Relaxed structures from a DFT study of an O vacancy near the interface of HfO2 on Ge(001)

They can include metastable forms and reference structures, such as a clean host or a free molecule. Learned potentials proposed many of the starting structures, and made any amorphous part.

A periodic cell (Ge88H4Hf37O85, charge +1, net moment 1 μB), relaxed in r2SCAN:
214
Lattice="11.3521 0 0 0 11.3521 0 -0.0988 -0.4446 27.7928" pbc="T T T"
Ge 2.708 11.329 0.307
Ge 10.838 3.255 0.431
Ge 11.036 8.863 0.44
Ge 5.984 7.889 0.471
Ge 8.698 0.072 0.622
Ge 3.302 5.055 0.616
Ge 5.088 3.272 0.681
Ge 8.307 5.462 0.701
Ge 7.043 9.852 1.674
Ge 4.073 1.387 1.83
Ge 1.291 4.307 1.839
Ge 9.83 7.131 1.759
Ge 4.208 6.948 1.903
Ge 1.312 10.004 1.871
Ge 9.927 1.566 2.046
Ge 6.873 4.136 2.107
Ge 2.75 8.485 3.213
Ge 5.583 11.28 3.15
Ge 2.614 2.744 3.292
Ge 11.274 5.756 3.251
Ge 8.42 8.51 3.252
Ge 11.322 0.035 3.383
Ge 8.385 2.792 3.453
Ge 5.577 5.669 3.475
Ge 6.964 1.286 4.725
Ge 4.094 4.171 4.721
Ge 9.857 4.304 4.728
Ge 1.353 7.093 4.706
Ge 4.186 9.901 4.657
Ge 9.844 9.911 4.702
Ge 7.033 7.123 4.774
Ge 1.34 1.402 4.852
Ge 8.417 -0.065 6.149
Ge 5.557 2.754 6.113
Ge 2.729 5.629 6.128
Ge 11.277 8.495 6.118
Ge 2.799 -0.052 6.165
Ge 11.251 2.853 6.185
Ge 8.447 5.696 6.175
Ge 5.585 8.514 6.157
Ge 7.002 4.205 7.518
Ge 4.152 7.049 7.541
Ge 4.209 1.366 7.605
Ge 9.824 1.385 7.562
Ge 1.35 4.246 7.602
Ge 9.882 7.087 7.596
Ge 1.343 9.876 7.555
Ge 7.029 9.893 7.599
Ge 5.576 5.616 8.942
Ge 11.266 -0.057 8.954
Ge 5.634 -0.049 9.02
Ge 2.787 2.806 8.995
Ge 8.429 2.822 8.976
Ge 11.287 5.653 9.012
Ge 2.731 8.441 8.983
Ge 8.47 8.503 9.025
Ge 1.344 1.354 10.338
Ge 7.017 7.027 10.336
Ge 7.058 1.388 10.419
Ge 4.192 4.233 10.448
Ge 9.9 4.2 10.413
Ge 4.176 9.851 10.366
Ge 1.312 7.066 10.471
Ge 9.901 9.914 10.487
Ge 2.749 -0.064 11.737
Ge -0.022 2.72 11.81
Ge 5.641 2.784 11.835
Ge 8.472 5.673 11.757
Ge 5.58 8.403 11.753
Ge 8.528 0.052 11.884
Ge 2.692 5.6 11.869
Ge 11.302 8.49 11.972
Ge 7.008 9.921 13.07
Ge 4.115 1.372 13.156
Ge 7.249 4.092 13.174
Ge 4.153 6.989 13.231
Ge 1.286 4.166 13.305
Ge 9.848 7.009 13.34
Ge 1.447 9.943 13.334
Ge 10.013 1.366 13.415
Ge 5.843 5.642 14.314
Ge 5.46 -0.169 14.431
Ge 10.784 5.122 14.547
Ge 8.143 8.359 14.536
Ge 9.117 3.294 14.644
Ge 3.147 8.743 14.625
Ge 2.601 2.565 14.673
O 6.719 7.22 14.723
Ge 0.248 0.108 14.894
O 4.357 9.995 15.246
O 1.468 1.359 15.531
H 6.273 0.504 15.555
O 5.792 5.195 16.034
H 11.235 5.399 15.968
O 3.542 2.857 16.103
O 2.552 8.456 16.23
O 7.986 8.781 16.26
O 10.871 10.834 16.339
O 8.776 2.978 16.377
O 2.965 5.636 16.359
O 8.421 5.896 16.675
Hf 6.547 7.094 16.871
O -0.038 7.928 17.04
O 4.919 8.035 17.224
O 4.301 0.523 17.333
O 8.054 0.474 17.446
Hf 1.798 6.904 17.431
O 5.783 3.004 17.496
Hf 7.491 4.156 17.471
Hf 3.966 4.404 17.525
O 2.059 10.642 17.537
Hf 3.988 9.787 17.557
Hf 2.398 1.308 17.697
Hf 6.185 1.074 17.933
O 0.222 5.655 17.927
Hf 0.23 9.731 18.031
O 2.174 3.33 18.083
Hf 8.151 9.81 18.137
Hf 9.787 6.74 18.198
O 6.095 10.246 18.194
Hf 9.728 1.549 18.419
O 5.814 5.6 18.382
O 7.616 7.666 18.53
O 0.491 1.207 18.573
O 9.849 10.907 18.785
O 2.768 5.668 18.897
O 1.859 8.332 18.898
O 9.848 8.636 18.907
O 8.032 2.654 18.998
O 10.448 3.456 18.971
O 8.309 5.204 18.983
Hf 0.887 4.272 19.273
O 3.958 9.88 19.58
O 2.87 1.107 19.745
O 5.755 0.944 19.842
O 4.232 3.747 19.843
Hf 6.775 6.383 19.947
O 0.563 10.228 20.067
O 7.766 10.175 20.119
O 10.197 6.146 20.158
Hf 9.027 3.937 20.467
O 5.993 8.129 20.523
O 10.105 1.337 20.591
Hf 5.763 10.206 20.562
Hf 0.997 0.869 20.68
Hf 2.437 9.091 20.745
Hf 4.422 2.059 20.836
O 1.31 2.904 20.801
Hf 3.41 5.423 20.839
Hf 9.641 10.348 20.883
O 1.223 5.46 21.039
O 7.775 5.289 21.342
O 3.366 7.348 21.308
O 5.354 5.762 21.495
O 10.445 3.865 21.888
Hf 10.983 6.782 21.859
O 9.594 8.564 21.867
O 2.051 10.835 21.996
O 0.954 8.303 22.137
O 4.206 9.513 22.051
O 5.471 0.282 22.211
O 8.101 2.943 22.178
O 8.409 0.088 22.348
O 10.919 -0.209 22.357
O 5.357 3.113 22.418
Hf 5.195 7.715 22.41
O 3.278 1.739 22.488
Hf 0.993 3.903 22.591
O 3.035 4.439 22.568
Hf 9.719 1.742 22.676
O 6.783 9.174 22.739
Hf 6.783 4.405 22.864
O 0.449 1.968 23.206
O 9.491 6.427 23.174
Hf 3.7 -0.16 23.292
O 6.853 6.641 23.38
Hf 0.664 9.848 23.457
O 0.454 5.677 23.609
Hf 8.436 8.208 23.606
Hf 6.861 -0.204 23.705
Hf 3.889 3.194 23.91
O 4.676 7.402 24.341
O 2.513 9.834 24.325
O 10.389 9.025 24.43
O 9.861 3.376 24.549
O 9.41 0.973 24.598
O 1.859 3.684 24.613
O 5.204 4.632 24.558
O 5.055 10.411 24.63
O 6.845 1.636 24.683
O 3.087 1.391 24.921
O 7.683 4.465 24.931
Hf 9.653 5.403 24.863
O 8.039 9.891 24.876
O 0.373 -0.175 25.131
Hf 1.121 1.738 25.1
Hf 6.294 6.258 25.303
Hf 1.516 5.723 25.432
O 8.309 6.974 25.396
Hf 3.79 8.804 25.533
Hf 8.38 2.425 25.596
Hf 9.778 10.606 25.587
O 2.228 7.514 25.657
O 11.098 5.658 26.238
O 5.408 7.709 26.602
O 0.115 2.16 26.79
O 2.818 4.921 26.753
O 8.536 0.613 26.924
H 0.175 8.005 26.895
H 5.491 2.526 27.046
O 3.636 9.674 27.367
O 9.13 3.674 27.485
O 6.9 5.957 27.581
O 9.84 9.817 27.598

A periodic cell (Ge88H4Hf37O85, charge +1, net moment 1 μB), relaxed in r2SCAN:
214
Lattice="11.3521 0 0 0 11.3521 0 -0.0988 -0.4446 27.7928" pbc="T T T"
Ge 11.104 8.812 0.442
Ge 5.883 7.937 0.535
Ge 0.7 2.086 0.573
Ge 3.338 4.934 0.553
Ge 8.165 5.519 0.574
Ge 8.808 0.027 0.659
Ge 2.494 0.148 0.657
Ge 5.158 3.176 0.653
Ge 9.847 7.037 1.673
Ge 7.13 9.802 1.697
Ge 4.202 1.337 1.931
Ge 1.498 4.017 1.882
Ge 4.197 6.838 1.913
Ge 1.313 9.873 2.019
Ge 10.17 1.408 2.073
Ge 6.953 4.064 2.059
Ge 11.326 5.568 3.106
Ge 8.513 8.42 3.246
Ge 5.689 11.195 3.186
Ge 2.799 8.364 3.265
Ge 8.539 2.728 3.357
Ge 2.835 2.694 3.453
Ge 5.643 5.575 3.458
Ge 0.004 11.233 3.547
Ge 7.101 1.236 4.683
Ge 9.949 4.222 4.7
Ge 1.373 6.929 4.651
Ge 7.102 7.041 4.747
Ge 4.259 9.817 4.669
Ge 4.245 4.121 4.827
Ge 9.882 9.775 4.787
Ge 1.446 1.314 4.887
Ge 5.712 2.683 6.143
Ge 2.793 5.564 6.145
Ge -0.009 8.347 6.129
Ge -0.013 2.784 6.187
Ge 8.529 5.62 6.156
Ge 5.666 8.438 6.158
Ge 2.892 11.216 6.201
Ge 8.482 11.222 6.17
Ge 7.106 4.149 7.534
Ge 4.219 6.995 7.537
Ge 1.412 9.78 7.537
Ge 4.311 1.305 7.606
Ge 9.901 1.325 7.554
Ge 1.418 4.186 7.611
Ge 9.94 7 7.612
Ge 7.09 9.834 7.603
Ge -0.013 -0.128 8.943
Ge 5.652 5.567 8.946
Ge 5.718 -0.099 9.043
Ge 2.87 2.753 8.998
Ge 8.522 2.77 8.993
Ge 0.002 5.593 9.039
Ge 2.806 8.384 8.994
Ge 8.534 8.447 9.037
Ge 1.406 1.303 10.313
Ge 7.075 6.987 10.348
Ge 7.146 1.349 10.426
Ge 4.263 4.196 10.445
Ge 9.956 4.158 10.421
Ge 4.251 9.803 10.352
Ge 1.379 7.027 10.473
Ge 9.965 9.87 10.485
Ge 2.823 -0.105 11.717
Ge 0.034 2.68 11.799
Ge 5.712 2.749 11.84
Ge 8.528 5.637 11.787
Ge 5.638 8.376 11.781
Ge 8.608 0.018 11.914
Ge 2.758 5.569 11.883
Ge 0.019 8.465 11.985
Ge 4.169 1.341 13.115
Ge 7.057 9.912 13.085
Ge 7.288 4.068 13.194
Ge 4.188 6.988 13.248
Ge 1.326 4.131 13.267
Ge 9.913 6.991 13.35
Ge 1.514 9.946 13.31
Ge 10.085 1.369 13.43
Ge 5.882 5.647 14.328
Ge 5.502 -0.162 14.445
Ge 2.698 2.591 14.622
Ge 10.856 5.102 14.553
Ge 8.203 8.355 14.551
Ge 9.158 3.296 14.678
O 6.785 7.214 14.725
Ge 3.183 8.752 14.657
Ge 0.399 0.169 14.896
O 4.374 10.027 15.251
H 6.29 0.524 15.571
O 1.627 1.396 15.562
O 3.845 3.223 15.719
H -0.04 5.379 15.974
O 5.819 5.254 16.051
O 2.527 8.52 16.24
O 2.967 5.771 16.275
O 8.038 8.814 16.264
O 10.985 10.819 16.269
O 8.792 3.012 16.396
O 8.444 5.931 16.703
Hf 6.579 7.129 16.888
O 11.259 7.959 17.076
O 4.947 8.096 17.174
O 4.27 0.612 17.371
Hf 4.019 4.492 17.37
Hf 1.791 6.936 17.427
O 8.008 0.558 17.486
O 5.785 3.064 17.494
Hf 7.501 4.185 17.512
Hf 4.025 9.834 17.584
O 2.066 10.634 17.589
Hf 2.343 1.255 17.922
O 2.293 3.311 17.866
O 0.225 5.669 17.91
Hf 6.151 1.153 18.007
Hf 0.232 9.763 18.012
Hf 8.103 9.883 18.12
O 6.084 10.315 18.15
Hf 9.793 6.782 18.228
O 5.813 5.664 18.384
Hf 9.676 1.604 18.506
O 7.618 7.739 18.544
O 0.433 1.309 18.595
O 9.854 10.914 18.668
O 2.812 5.653 18.794
O 1.856 8.348 18.901
O 8.001 2.739 19.02
O 10.432 3.533 18.982
O 8.271 5.274 19.013
Hf 0.969 4.212 19.135
O 9.876 8.668 19.06
O 3.98 9.89 19.603
O 5.734 0.946 19.916
O 2.799 1.079 19.882
O 4.197 3.709 19.888
Hf 6.761 6.449 19.981
O 0.538 10.297 20.042
O 10.162 6.199 20.131
O 7.781 10.207 20.119
Hf 9.101 4.118 20.502
O 10.018 1.359 20.596
O 5.976 8.18 20.575
O 1.194 2.92 20.723
Hf 5.747 10.24 20.667
Hf 3.391 5.427 20.777
Hf 2.395 9.101 20.752
Hf 9.704 10.04 20.764
Hf 0.865 0.901 20.873
Hf 4.403 2.068 20.94
O 1.277 5.423 20.863
O 3.32 7.361 21.294
O 7.797 5.426 21.396
O 5.332 5.782 21.477
O 10.463 4.444 21.944
Hf 10.875 6.657 21.946
O 9.409 8.398 21.894
O 0.802 8.298 22.005
O 8.164 3.029 22.111
O 4.133 9.538 22.062
O 1.923 10.83 22.062
O 5.345 0.297 22.303
O 10.755 10.982 22.297
Hf 5.097 7.727 22.443
O 8.194 0.035 22.456
O 3.149 1.754 22.491
O 5.326 3.083 22.538
Hf 0.964 3.969 22.493
O 3.028 4.413 22.501
Hf 9.439 1.516 22.614
Hf 6.746 4.459 22.848
O 6.667 9.162 22.834
O 0.254 1.954 22.917
Hf 3.55 -0.146 23.352
O 6.727 6.635 23.431
Hf 0.572 9.739 23.439
O 0.789 5.853 23.481
O 9.545 6.445 23.497
Hf 8.341 8.168 23.72
Hf 6.687 -0.264 23.85
Hf 3.741 3.212 23.942
O 2.439 9.663 24.226
O 4.565 7.487 24.386
O 10.293 8.987 24.448
O 1.691 3.649 24.511
O 9.595 1.027 24.653
O 6.966 1.559 24.725
O 9.896 3.46 24.672
O 7.523 4.408 24.738
O 4.972 4.679 24.663
O 4.896 10.473 24.734
O 2.818 1.355 24.866
Hf 0.82 1.743 24.92
O 7.993 9.906 24.949
O 0.37 -0.267 25.068
Hf 9.399 5.391 25.181
Hf 6.032 6.304 25.332
Hf 1.465 5.719 25.403
O 8.044 6.998 25.53
Hf 9.77 10.599 25.603
Hf 8.442 2.461 25.655
Hf 3.607 8.872 25.659
O 2.189 7.476 25.859
O 11.07 5.751 26.216
O 2.752 4.761 26.708
O 5.206 7.834 26.706
O 0.079 2.083 26.751
H 0.35 8.023 26.93
O 8.599 0.594 26.982
H 5.571 2.342 27.045
O 8.68 4.114 27.027
O 3.093 10.1 27.172
O 6.659 6.01 27.631
O 9.91 9.764 27.594

A periodic cell (Ge88H4Hf37O85, charge +2), relaxed in r2SCAN:
214
Lattice="11.3521 0 0 0 11.3521 0 -0.0988 -0.4446 27.7928" pbc="T T T"
Ge 11.102 8.821 0.424
Ge 3.341 4.924 0.507
Ge 5.864 7.956 0.546
Ge 0.667 2.069 0.584
Ge 5.155 3.17 0.633
Ge 8.146 5.541 0.568
Ge 8.808 0.028 0.652
Ge 2.467 0.16 0.673
Ge 9.84 7.051 1.656
Ge 7.127 9.812 1.694
Ge 1.488 4.025 1.844
Ge 4.192 1.345 1.922
Ge 4.173 6.835 1.893
Ge 6.941 4.07 2.043
Ge 1.294 9.876 2.023
Ge 10.154 1.398 2.089
Ge 11.321 5.575 3.081
Ge 8.508 8.425 3.236
Ge 5.682 11.204 3.177
Ge 8.524 2.735 3.349
Ge 2.786 8.366 3.254
Ge 2.822 2.708 3.432
Ge 5.627 5.578 3.441
Ge -0.008 11.229 3.558
Ge 1.362 6.931 4.635
Ge 4.254 9.819 4.65
Ge 7.091 1.244 4.671
Ge 9.945 4.228 4.677
Ge 7.093 7.043 4.725
Ge 4.234 4.126 4.81
Ge 9.871 9.773 4.784
Ge 1.443 1.323 4.871
Ge 5.704 2.691 6.133
Ge 2.785 5.573 6.133
Ge 8.526 5.624 6.141
Ge -0.014 8.348 6.123
Ge 5.663 8.443 6.144
Ge -0.017 2.794 6.174
Ge 2.892 11.223 6.188
Ge 8.475 11.23 6.161
Ge 9.9 1.33 7.533
Ge 7.104 4.155 7.515
Ge 4.22 6.999 7.517
Ge 1.411 9.784 7.517
Ge 4.31 1.312 7.59
Ge 1.414 4.192 7.593
Ge 9.936 7.003 7.597
Ge 7.089 9.836 7.585
Ge -0.013 -0.123 8.933
Ge 5.654 5.576 8.941
Ge 5.723 -0.09 9.033
Ge 2.87 2.764 8.989
Ge 8.524 2.775 8.983
Ge 0.002 5.6 9.033
Ge 2.81 8.392 8.986
Ge 8.533 8.452 9.031
Ge 1.407 1.311 10.29
Ge 7.079 6.992 10.337
Ge 4.267 9.805 10.329
Ge 7.155 1.351 10.411
Ge 4.267 4.202 10.431
Ge 9.956 4.163 10.402
Ge 1.388 7.031 10.456
Ge 9.968 9.873 10.469
Ge 2.836 -0.094 11.701
Ge 0.039 2.686 11.793
Ge 5.719 2.754 11.832
Ge 8.531 5.641 11.789
Ge 5.646 8.389 11.787
Ge 8.612 0.017 11.917
Ge 2.77 5.581 11.885
Ge 0.03 8.47 11.976
Ge 4.191 1.336 13.098
Ge 7.059 9.921 13.092
Ge 7.292 4.068 13.182
Ge 4.193 7.007 13.248
Ge 1.337 4.136 13.25
Ge 9.932 6.99 13.333
Ge 1.537 9.95 13.273
Ge 10.09 1.376 13.412
Ge 5.886 5.651 14.338
Ge 5.514 -0.147 14.471
Ge 8.217 8.345 14.542
Ge 2.722 2.596 14.611
Ge 10.877 5.11 14.554
Ge 9.164 3.31 14.677
O 6.803 7.207 14.724
Ge 3.2 8.78 14.678
Ge 0.444 0.18 14.87
O 4.379 10.053 15.269
O 1.659 1.401 15.539
H 6.297 0.568 15.575
O 3.884 3.256 15.669
H -0.019 5.391 15.975
O 5.841 5.253 16.055
O 2.512 8.52 16.227
O 11.051 10.773 16.212
O 3.005 5.778 16.265
O 8.089 8.795 16.251
O 8.79 3.024 16.381
O 8.463 5.929 16.704
Hf 6.591 7.133 16.902
O -0.044 7.933 17.066
O 4.951 8.096 17.174
O 4.3 0.658 17.45
Hf 4.044 4.489 17.361
Hf 1.838 6.931 17.432
O 8.049 0.591 17.5
O 5.789 3.067 17.502
Hf 7.504 4.183 17.52
O 2.117 10.648 17.587
Hf 4.089 9.847 17.661
O 2.328 3.303 17.844
O 0.259 5.653 17.902
Hf 2.381 1.254 17.967
Hf 0.294 9.746 17.967
O 6.137 10.361 17.956
Hf 6.196 1.171 18.084
Hf 8.112 9.894 18.073
Hf 9.827 6.745 18.213
O 5.821 5.673 18.388
Hf 9.694 1.589 18.506
O 7.621 7.757 18.546
O 0.445 1.334 18.587
O 9.905 10.872 18.578
O 2.842 5.628 18.791
O 1.957 8.376 18.877
O 7.99 2.735 19.012
O 10.426 3.534 18.984
O 8.268 5.283 19.018
O 9.949 8.613 19.049
Hf 0.983 4.184 19.117
O 4.114 9.899 19.674
O 2.79 1.048 19.929
O 4.196 3.663 19.939
O 5.784 0.883 19.998
Hf 6.766 6.465 19.997
O 0.57 10.296 20.014
O 10.171 6.172 20.125
O 7.835 10.187 20.088
O 9.989 1.296 20.55
Hf 9.106 4.137 20.506
O 6.005 8.186 20.634
O 1.183 2.91 20.717
Hf 9.782 9.927 20.668
O 1.285 5.395 20.846
Hf 3.399 5.402 20.78
Hf 2.443 9.128 20.756
Hf 0.844 0.903 20.881
Hf 5.864 10.249 20.895
Hf 4.409 2.022 20.992
O 3.309 7.354 21.275
O 7.793 5.432 21.409
O 5.326 5.779 21.477
Hf 10.862 6.656 21.949
O 9.362 8.361 21.88
O 10.454 4.47 21.966
O 0.769 8.32 21.963
O 8.17 3.024 22.09
O 4.083 9.524 22.137
O 1.872 10.847 22.097
O 10.649 10.928 22.269
O 5.245 0.319 22.417
O 7.94 0.112 22.453
Hf 9.343 1.422 22.531
O 3.104 1.799 22.516
Hf 0.952 3.966 22.477
O 3.021 4.457 22.548
Hf 5.051 7.714 22.454
O 5.316 3.074 22.568
O 6.604 9.208 22.836
O 0.191 1.943 22.867
Hf 6.736 4.453 22.858
Hf 3.45 -0.109 23.435
O 6.711 6.649 23.445
Hf 0.525 9.734 23.432
O 0.783 5.876 23.476
O 9.541 6.457 23.511
Hf 8.317 8.162 23.716
Hf 6.603 -0.226 23.983
Hf 3.714 3.228 23.967
O 2.365 9.654 24.269
O 4.537 7.493 24.407
O 1.648 3.658 24.501
O 10.254 8.986 24.451
O 9.502 1.03 24.586
O 7.645 4.3 24.671
O 5.049 4.679 24.656
O 10.064 3.44 24.795
O 4.813 10.485 24.807
O 2.714 1.376 24.874
O 6.88 1.566 24.866
Hf 0.666 1.822 24.901
O 0.295 -0.224 25.012
O 7.954 9.898 24.954
Hf 9.431 5.381 25.181
Hf 6.001 6.346 25.348
Hf 1.454 5.722 25.393
O 8.029 6.967 25.532
Hf 8.448 2.487 25.648
Hf 9.737 10.616 25.591
Hf 3.565 8.877 25.686
O 2.177 7.459 25.903
O 11.077 5.778 26.239
O 2.793 4.728 26.643
O 5.192 7.867 26.719
O -0.024 2.012 26.782
H 0.369 8.034 26.924
O 8.595 0.591 26.979
H 5.564 2.325 27.03
O 8.658 4.135 27.023
O 3.051 10.092 27.2
O 6.632 6.027 27.637
O 9.905 9.767 27.581

A periodic cell (Ge88H4Hf37O85, charge +2), relaxed in r2SCAN:
214
Lattice="11.3521 0 0 0 11.3521 0 -0.0988 -0.4446 27.7928" pbc="T T T"
Ge 11.024 8.798 0.382
Ge 3.384 5.045 0.519
Ge 5.887 7.961 0.481
Ge 8.738 0.039 0.615
Ge 5.17 3.28 0.635
Ge 8.159 5.518 0.59
Ge 2.866 11.155 0.743
Ge 0.069 2.774 0.753
Ge 9.779 7.089 1.692
Ge 7.064 9.848 1.676
Ge 4.191 1.48 1.915
Ge 1.498 4.317 1.923
Ge 4.183 6.943 1.9
Ge 1.2 9.874 1.968
Ge 6.913 4.139 2.108
Ge 9.928 1.442 2.155
Ge 11.259 5.72 3.196
Ge 8.45 8.491 3.243
Ge 5.633 11.249 3.189
Ge 2.763 8.437 3.273
Ge 2.729 2.759 3.415
Ge -0.009 -0.024 3.509
Ge 8.415 2.805 3.472
Ge 5.593 5.664 3.463
Ge 6.999 1.292 4.747
Ge 9.901 4.292 4.74
Ge 1.322 7.045 4.709
Ge 4.21 9.883 4.686
Ge 4.174 4.198 4.799
Ge 7.057 7.112 4.765
Ge 9.835 9.857 4.758
Ge 1.391 1.391 4.897
Ge 2.742 5.629 6.15
Ge 2.842 -0.067 6.206
Ge 8.433 -0.078 6.175
Ge 5.613 2.754 6.161
Ge 11.287 2.846 6.207
Ge 8.476 5.692 6.176
Ge 5.622 8.497 6.171
Ge 11.287 8.456 6.151
Ge 7.049 4.207 7.544
Ge 4.251 1.362 7.634
Ge 9.851 1.379 7.57
Ge 1.375 4.244 7.627
Ge 4.175 7.046 7.551
Ge 9.896 7.069 7.628
Ge 1.367 9.856 7.565
Ge 7.052 9.883 7.621
Ge 5.676 -0.053 9.044
Ge 11.291 -0.066 8.954
Ge 2.82 2.808 9.01
Ge 8.469 2.82 8.991
Ge 5.604 5.617 8.953
Ge 11.311 5.65 9.037
Ge 2.763 8.434 8.992
Ge 8.493 8.497 9.049
Ge 1.367 1.352 10.332
Ge 7.104 1.389 10.437
Ge 9.92 4.201 10.425
Ge 7.036 7.028 10.358
Ge 4.211 9.841 10.362
Ge 4.225 4.234 10.462
Ge 1.343 7.072 10.482
Ge 9.93 9.916 10.501
Ge 2.785 -0.072 11.703
Ge 0.001 2.729 11.796
Ge 5.677 2.782 11.842
Ge 8.49 5.668 11.773
Ge 5.604 8.409 11.772
Ge 8.573 0.059 11.911
Ge 2.72 5.606 11.875
Ge -0.015 8.502 11.983
Ge 4.132 1.361 13.118
Ge 7.03 9.938 13.086
Ge 7.27 4.09 13.198
Ge 4.171 6.998 13.245
Ge 1.304 4.164 13.283
Ge 9.877 7.017 13.337
Ge 1.499 9.97 13.319
Ge 10.073 1.391 13.428
Ge 5.857 5.651 14.317
Ge 5.473 -0.146 14.436
Ge 10.816 5.13 14.535
Ge 8.172 8.365 14.531
Ge 2.672 2.608 14.615
Ge 3.173 8.762 14.625
Ge 9.149 3.304 14.661
O 6.759 7.219 14.728
Ge 0.37 0.18 14.881
O 4.377 10.015 15.258
H 6.265 0.548 15.557
O 1.602 1.408 15.564
O 3.826 3.156 15.76
H 11.278 5.421 15.948
O 5.806 5.243 16.045
O 2.545 8.492 16.22
O 2.976 5.731 16.263
O 8.03 8.795 16.259
O 10.963 10.852 16.279
O 8.814 2.986 16.39
O 8.449 5.902 16.7
Hf 6.587 7.101 16.88
O 11.271 7.945 17.061
O 4.951 8.053 17.209
O 4.285 0.566 17.362
Hf 4.031 4.465 17.362
Hf 1.812 6.915 17.4
O 8.015 0.512 17.456
O 5.809 3.031 17.486
Hf 7.525 4.154 17.503
O 2.071 10.613 17.547
Hf 4.01 9.786 17.561
Hf 2.363 1.243 17.849
O 2.287 3.293 17.879
O 0.246 5.654 17.897
Hf 6.163 1.118 17.971
Hf 0.247 9.751 17.98
Hf 8.108 9.847 18.104
Hf 9.816 6.74 18.214
O 6.092 10.273 18.194
Hf 9.701 1.564 18.44
O 5.85 5.625 18.389
O 7.648 7.7 18.538
O 0.464 1.234 18.591
O 9.856 10.871 18.667
O 2.826 5.634 18.791
O 10.475 3.489 18.948
O 1.905 8.327 18.868
O 8.047 2.697 19.004
O 8.315 5.229 19.009
Hf 0.99 4.215 19.133
O 9.911 8.611 19.072
O 3.977 9.877 19.593
O 2.822 1.067 19.836
O 5.771 0.93 19.892
O 4.218 3.69 19.86
Hf 6.805 6.403 19.97
O 0.568 10.241 20.015
O 10.205 6.13 20.126
O 7.807 10.146 20.116
O 10.056 1.356 20.546
Hf 9.157 4.055 20.483
O 6.02 8.149 20.576
Hf 5.753 10.212 20.6
O 1.214 2.896 20.716
Hf 2.415 9.06 20.729
Hf 9.724 9.931 20.733
Hf 0.899 0.867 20.786
Hf 3.424 5.397 20.767
Hf 4.426 2.043 20.89
O 1.309 5.398 20.885
O 3.351 7.327 21.271
O 7.828 5.343 21.384
O 5.369 5.752 21.464
Hf 10.903 6.61 21.944
O 9.419 8.314 21.911
O 10.489 4.407 21.976
O 0.818 8.271 22.012
O 1.947 10.802 22.034
O 8.23 2.95 22.117
O 4.156 9.485 22.062
O 10.766 10.935 22.248
O 5.371 0.237 22.28
O 8.196 -0.056 22.441
Hf 5.144 7.681 22.41
Hf 9.472 1.394 22.524
O 3.194 1.733 22.464
O 5.369 3.04 22.493
Hf 1.002 3.929 22.486
O 3.072 4.393 22.514
Hf 6.806 4.375 22.839
O 0.27 1.93 22.936
O 6.7 9.053 22.914
Hf 3.558 -0.164 23.32
Hf 0.594 9.736 23.42
O 0.821 5.825 23.489
O 9.607 6.386 23.537
O 6.782 6.543 23.454
Hf 6.7 -0.332 23.832
Hf 8.388 8.098 23.754
Hf 3.782 3.153 23.918
O 2.438 9.682 24.263
O 4.555 7.365 24.354
O 1.745 3.641 24.529
O 10.326 8.974 24.454
O 9.556 1.015 24.6
O 7.748 4.217 24.671
O 5.139 4.56 24.659
O 4.898 10.414 24.712
O 2.801 1.343 24.821
O 6.929 1.475 24.756
Hf 0.771 1.803 24.941
O 0.353 -0.231 25.023
O 10.215 3.353 25.003
O 8.015 9.86 24.977
Hf 9.52 5.313 25.207
Hf 6.075 6.239 25.324
Hf 1.517 5.735 25.382
Hf 8.431 2.422 25.616
O 8.104 6.868 25.567
Hf 3.697 8.789 25.554
Hf 9.783 10.598 25.574
O 2.197 7.503 25.858
O 11.155 5.758 26.273
O 5.303 7.787 26.615
O 2.865 4.808 26.654
H 0.307 8.047 26.881
O 8.627 0.639 26.969
O 0.399 1.772 27.001
H 5.563 2.421 27.031
O 8.704 4.061 27.092
O 3.575 9.776 27.381
O 9.874 9.794 27.59
O 6.641 5.978 27.653
